Computed values

formula  space group  method  theoretical band gap [eV]
K<sub>2</sub>AuBr<sub>4</sub>  P2/m  hybrid DFT (HSE06)  0.72